First-principles data

crystal; space group; case; functional; remark; result
SbNiS3; C2/m; at 1.5 GPa; LDA; -; DOS near EF (about ±0.2 eV) 0.483 states/eV per atom
MgZnSe2; Cm; -; PBE; -; directionally averaged hole effective mass (harmonic mean) 0.346 m_e
PbSnO2; R3m; +3% biaxial strain in the (0001) plane, other dimensions held; r2SCAN; -; "energy difference ΔE with respect to the unstrained lattice 16.20 meV atom⁻¹; ⟨σ∥⟩ (tension positive) 4.603 GPa"
FePtNi2; P-6m2; +2.4% uniaxial strain along [1-100]; LDA; -; "DOS near EF (about ±0.2 eV) 1.113 states/eV per atom; average band velocity magnitude at EF 2.824 10⁵ m/s; spin polarisation near the Fermi level -59.66 %; max. atomic spin moment ms 2.594 Bohr magnetons"
In5AlSb6; Cm; -; LAK; -; theoretical band gap 0.55 eV
V2HfTa2C5; Immm; +0.8% biaxial strain in the (010) plane; PBEsol; -; "energy difference ΔE with respect to the unstrained lattice 2.740 meV atom⁻¹; ⟨σ∥⟩ (tension positive) 5.800 GPa"
TiCu; R-3m; -; MACE-MPA-0 (machine-learned potential); -; "C11 160.0 GPa; C12 103.3 GPa; C13 95.83 GPa; C33 184.8 GPa; C44 41.31 GPa"
KPCO; R3m; -; HSE06; -; theoretical smallest direct gap 4.549 eV
TaNb2CN2; P-6m2; -; PET-OMAD-S (machine-learned potential); -; formation enthalpy -1.03 eV per atom
InSbSe3; -; 2D slab, on the lattice of BiSbSe3; PBEsol; doubtful; conduction band minimum below the vacuum level 4.86 eV
BiScO3; R3c; -; HSE06; -; theoretical smallest direct gap 4.330 eV
CdZnTe2; P3m1; +0.5% biaxial strain in the (0001) plane; r2SCAN0; -; theoretical smallest direct gap 2.481 eV